* Zr2HfN3 [P-6m2]: mBEEF density of states within about 0.4 eV of the Fermi level 0.237 states/eV per atom